Calculated properties

Crystal; System; Method; Remark; EA [eV]
germanium(II) sulfide; two-dimensional structure, keeping the GeSe lattice; HSE06; -; 3.27
ordered Hf₀.₅Ti₀.₅S₃; two-dimensional structure, strained -1% along both in-plane axes; r2SCAN; doubtful; 5.20